Computed values

Formula	Space group	Theory	Result
GdIrIn	P-62m, no. 189	DFT-r2SCAN	formation energy from the elements -0.77 eV atom⁻¹
Y4SnPS2	P2/m, no. 10	DFT-r2SCAN	mean ε2 over 800–2500 nm (interband only, no Drude term) 7.7